According to DFT (r2SCAN), the C-Ge pair (C_i–Ge_Si) in diamond cubic Si [Fd-3m] (net spin 1 μB at charge +1 and 0 μB at charge 0) (remark: such values missed their lab check) has a relaxation energy in charge state +1, from the equilibrium geometry of charge state 0 of 0.08 eV, a Huang–Rhys factor S for relaxation in charge state +1 from the geometry of charge state 0 of 2.6, a ħω_eff, charge state q = +1, along the +1/0 configuration coordinate of 31 meV, a relaxation energy in charge state 0, from the equilibrium geometry of charge state +1 of 0.09 eV, a Huang–Rhys factor S for relaxation in charge state 0 from the geometry of charge state +1 of 2.6 and a ħω_eff, charge state q = 0, along the +1/0 configuration coordinate of 33 meV.

According to HSE06 on r2SCAN geometries, an In atom (neighbours O at 2.02, 2.07, 2.22 and 2.22 Å; H at 1.74 Å; nearest metal Ga at 3.00 Å; 1.74 Å from the defect) at an O vacancy holding one H (charge -1; as H on metal; the missing O was bonded to 3 In; nearest metals In at 1.7 Å, In at 1.8 Å, In at 2.2 Å, Zn at 3.1 Å and In at 3.2 Å) in amorphous InGaZnO4 (remark: such values missed their lab check, which had only other elements; a learned potential made the glass; it may ionize in a larger cell; metals trap two of the electrons, and in HSE06 such forms are almost never as stable as charge +1) has a nuclear quadrupole interaction constant C_Q(¹¹⁵In) of -307 MHz and an EFG asymmetry parameter η of 0.74.

At the LAK on r2SCAN geometries level, an O atom (bonded to 2 In and 1 Ga at 1.85 to 2.17 Å) in In-Ga-Zn oxide (amorphous, 5:1:6 metal atomic ratio) (defect-free, quenched sample 6) (remark: such values missed their lab check; a learned potential made the glass) shows an oxygen-17 quadrupolar coupling C_Q of 2.99 MHz.

According to HSE06 (relaxed in HSE06), Cl_O in amorphous Ga-Zn oxide (Ga:Zn = 1:2) (Fermi level at the conduction band minimum, against ½Cl2 and ½O2) (remark: a learned potential made the glass; not checked against measurements) has a standard deviation of the formation energy over sites, charge state +1 of 0.34 eV.

According to r2SCAN molecular dynamics, the O knock-on in HfO2 (monoclinic baddeleyite structure, axes a < b < c, β = 99°, bonded to 3 Hf, 192-atom cell at 0 K, kicked about 3° off [010], 40° from pointing at a bonded neighbour, on a line that passes 1.2 Å from the O atom 2.5 Å ahead, one trajectory after a recoil of 22.6 eV) has a distance between the recoiling atom and its original site 2.73 fs into the recoil of 0.44 Å, a distance between the recoiling atom and its original site 4.1 fs into the recoil of 0.66 Å, a distance between the recoiling atom and its original site 5.5 fs into the recoil of 0.86 Å, a distance between the recoiling atom and its original site 8.56 fs into the recoil of 1.25 Å, a distance between the recoiling atom and its original site 12.8 fs into the recoil of 1.74 Å and a distance between the recoiling atom and its original site 19.09 fs into the recoil of 2.39 Å.

At the r2SCAN+rVV10//rev-vdW-DF2 level, ZnCl2 on Ru(0001) with 15.7 preadsorbed Zn atoms per nm² (1.02 nm² cell) (remark: the same calculation in rev-vdW-DF2 missed its lab check on clean surfaces) shows an adsorption energy E_ads (negative = bound) of -1.24 eV.

According to DFT (PBEsol), grain boundary diffusion of Hf along the Σ5 (310)[001] symmetric tilt grain boundary in fcc Cu (remark: the same calculation in r2SCAN missed its lab check) has a ΔE for moving the solute from its most stable bulk Cu site to the segregation site (negative = downhill) of -1.52 eV.

According to rev-vdW-DF2, an overlayer of N adatoms on the Al/Cu-terminated θ-phase CuAl2(101) surface (1.41 nm² cell) (remark: the surface itself rearranges) has an electron work function at a surface coverage of 0.7 nm⁻² of 4.55 eV, a mean net charge per adsorbate from Bader analysis, coverage 0.7 per nm² of -2.45 e, an electron work function at a surface coverage of 4.3 nm⁻² of 4.39 eV, a mean net charge per adsorbate from Bader analysis, coverage 4.3 per nm² of -2.42 e, an electron work function at a surface coverage of 6.4 nm⁻² of 4.39 eV and a mean net charge per adsorbate from Bader analysis, coverage 6.4 per nm² of -2.23 e.

At the DFT (r2SCAN) level, an Mo atom dissolved interstitially in amorphous CaMgSi2O6 (charge 0, mean over cells) (remark: not checked against measurements; a learned potential made the glass) shows an effective migration barrier over 10 Å, measured from the lowest site of 3.76 eV.

According to rev-vdW-DF2, Al(CH3)2Cl/RuAl(100) (Al termination, PF3 precoverage 1.9 nm⁻²) (1.07 nm² cell) (remark: an adsorbed state may be short-lived) has a minimum Al-Al bond length between adsorbate and surface of 2.62 Å, a smallest bond length between Al of the adsorbate and Ru of the surface of 2.62 Å, a smallest bond length between C of the adsorbate and Al of the surface of 2.20 Å, a smallest bond length between Cl of the adsorbate and Al of the surface of 2.33 Å, a largest Al-C bond length inside the adsorbate of 2.15 Å and a r(Al–Cl) within the adsorbate of 2.37 Å.

According to PBEsol ΔSCF on r2SCAN+rVV10 geometries, a C atom (bonded to 2 C and O) of intact adsorbed hexafluoroacetylacetone (enol) on (111)-oriented TiN with one NH on every N site of the next growth layer (coverage 1.08 per nm²) (remark: not checked against measurements; an idealized termination; a bond of the surface opens) has a core-level C 1s binding-energy shift (relative to C bonded to O and 2 C in gaseous Hhfac, 1.23, 1.43 and 1.54 Å from its heavy neighbours, after adding the adsorbate-free surface's work function) of -5.59 eV.

At the DFT (r2SCAN) level, a Ga atom (bonded to 4 O; 3.82 Å from the defect) at an O vacancy holding one H (charge -1; as H on metal; the missing O was bonded to 2 Ga and 1 Zn; nearest metals Ga at 1.5 Å, Ga at 1.5 Å, Zn at 2.1 Å, Zn at 3.5 Å and Zn at 3.6 Å) in In-Ga-Zn oxide (amorphous, 1:4:1 metal atomic ratio) (remark: not checked against measurements; a learned potential made the glass; metals trap two of the electrons, and in HSE06 such forms are almost never as stable as charge +1; without the cell's charged background, about 0.2 eV higher per unit of positive charge; with the core hole its sign may differ) shows a Ga 1s BE shift (initial state only) vs. mean Ga BE of the defect-free film of 0.28 eV and a Ga 1s binding energy shift without final-state effects, relative to the same atom in the absence of the defect of -0.05 eV.

According to r2SCAN with a full core hole, an O atom (neighbours Ga at 1.86 Å (which has 4 O), In at 2.16 Å (5 O), In at 2.46 Å (6 O); 2.06 Å from the defect) at an O vacancy (charge +2; the missing O was bonded to 2 In and 1 Ga; nearest metals Ga at 2.1 Å, In at 2.4 Å, In at 2.4 Å, In at 3.5 Å and Ga at 3.7 Å) in In-Ga-Zn oxide (amorphous, 3:2:1 metal atomic ratio) (1 eV broadening, energy scale calibrated to ZnO's measured peak) (remark: not checked against measurements; a learned potential made the glass) has an absorption cross-section at the only O K-edge peak of 1.05 Mb.

According to r2SCAN with half a core hole, an O atom (of a hydroxyl; neighbours In at 2.16 Å (which has 6 O), In at 2.20 Å (5 O), Ga at 2.26 Å (6 O); H at 0.989 Å; 0.99 Å from the defect) at interstitial H (charge +1; as a hydroxyl; nearest metals Ga at 2.3 Å, In at 2.5 Å, In at 2.5 Å, Ga at 2.7 Å and Ga at 2.9 Å) in amorphous indium gallium oxide with an atomic In:Ga ratio of 1:2 (1 eV broadening, energy scale calibrated to ZnO's measured peak) (remark: such values missed their lab check; a learned potential made the glass) has an O K-edge onset energy (σ = 0.25 Mb) of 533.32 eV, a centroid energy of the O K-edge absorption spectrum between 528 and 548 eV of 540.05 eV, a 1st peak energy in O K-XANES (of 2 peaks) of 534.8 eV and an energy of the 2nd of 2 peaks in the O K-edge XANES of 540.4 eV.

According to r2SCAN+rVV10, the reaction Co* + PEt3(g) → Co(PEt3)* at the added Co atom (originally bonded to 4 Cl) on CoCl2(10-14) with one added CoCl2 unit (1.49 nm² cell) (remark: not checked against measurements) has an energy change on ligand uptake of -2.42 eV.

At the rev-vdW-DF2 level, the band of the Si-O stretch of OH bonded to Si (mixed with the bend of OH bonded to Si; motion of the slab's own bonds; the lower in wavenumber of 2 such; one mode per cell) at the reacting site before the step Ga-O-H* + HfCl4 → Ga-O-HfCl3* + HCl (earlier: GaMe3 binds at O-H and loses Me as CH4, then H2O replaces the grafted group's Me with OH, releasing CH4 (twice)) on Q³ α-cristobalite SiO2(101) surface (4.9 SiOH nm⁻²) (1.6 nm² cell) shows a mean bond distance of the stretching bonds of 1.643 Å.

At the DFT (r2SCAN) level, polar orthorhombic (Pca21) Hf0.5Zr0.5O2 (clamped to the polar phase's (101) plane at +3% biaxial strain, in its own lowest orientation, one quasi-random Hf16Zr16O64 cell) (remark: not checked against measurements) shows a smallest pseudocubic lattice constant of 5.083 Å, a median of the three pseudocubic lattice parameters of 5.202 Å and a max(a_pc, b_pc, c_pc) of 5.296 Å.

According to DD-r2SCAN, As on Ga's site next to N on As's site in zinc-blende GaAs [F-43m] (in its lowest form at each charge) has a lowest principal value of the force dipole tensor at defect charge q = 0 (positive when it dilates the crystal) of -14.4 eV, a second-largest principal component of the elastic dipole tensor for charge state 0 (positive if the defect expands the lattice) of -14.4 eV and a largest principal value of the elastic dipole tensor in charge state 0 (positive for lattice expansion) of 4.8 eV.

According to r2SCAN+rVV10 on rescaled rev-vdW-DF2 geometries, one zirconium atom incorporated on the niobium sublattice of NbSi2 at 1.2 Å below the silicon-terminated (10-12) face (remark: the same calculation in rev-vdW-DF2 missed its lab check on pure metals) has a Zr-for-Nb substitution energy vs. solid zirconium and niobium of -0.24 eV and an impurity segregation energy, E(this site) − E(same site type 4.1 Å deep) of -0.51 eV.

At the binary-encounter-Bethe (BEB) theory on G0W0 levels//ωB97X-D3(BJ) level, gaseous BCl2(PH3) (name: dichloro(phosphine)boron) (remark: not checked against measurements) shows an electron impact energy at maximum σ_ion of 64 eV.

According to DFT (r2SCAN), a Mn interstitial (Mn_i) in corundum (Al2O3) (charge +3, 2 unpaired electrons) has a Mn self-force constant along the softest principal axis of 38.0 eV/Å², an on-site force constant of Mn along the intermediate principal axis of 38.0 eV/Å² and a largest eigenvalue of the on-site force-constant matrix of Mn of 42.0 eV/Å².

At the DD-PBE0 on HSE06 geometries level, the F-Al pair (F_O–Al_Ti) in rutile TiO2 (charge +1, spin 1/2, about C1 symmetry, nucleus: Al with 5 O at 1.85 to 1.94 Å and 1 F at 1.92 Å, part of the defect, 1.94 Å from the atom with the most spin) (remark: the isotropic part lacks core polarization) shows an isotropic hyperfine parameter a for ²⁷Al of -18.9 MHz and a ²⁷Al anisotropic hyperfine constant b (A∥ = a + 2b) of 1.04 MHz.

According to DD-PBE0 on HSE06 geometries, the C-B pair (C_Si–B_Si) in 3C-SiC [F-43m] (3C polytype, charge 0, spin 1/2, about Cs symmetry, nucleus: C with 1 C at 1.68 Å and 3 Si at 1.92 to 1.93 Å, 2.55 Å from the atom with the most spin) has an isotropic ¹³C hyperfine coupling constant of 43.0 MHz, a dipolar part of the ¹³C hyperfine interaction, (A∥ − A_iso)/2 of 5.53 MHz and a spin density integrated over the atom's Voronoi cell of 0.052 electrons.

According to DD-PBE0 on HSE06 geometries, the F-vacancy pair (F_i–V_Ge) in diamond-cubic Ge [Fd-3m] (at the measured lattice, charge -1, spin 1, about Cs symmetry, nucleus: Ge with 4 Ge at 2.45 Å, 2.45 Å from the atom with the most spin, mean of 2 alike) (remark: the ground state is unsure; probably depends on the cell's size; the isotropic part lacks core polarization) has an isotropic hyperfine coupling A_iso of the ⁷³Ge nucleus of -5.47 MHz and a uniaxial part (A∥ − A_iso)/2 of the Ge-73 hyperfine tensor of -1.01 MHz.